DFT results

Within r2SCAN, Ru-site V at the (111) ISF in ruthenium metal (Ru) (#225) is found to have a Bader charge of V (on the site nearest the fault plane) of 1.17 e, a distance from V to its nearest atom (on the site nearest the fault plane) of 2.589 Å, a Bader charge of V (far from the fault) of 1.16 e, a distance from V to its nearest atom (far from the fault) of 2.67 Å and a relaxation volume (far from the fault) of -0.3 Å³.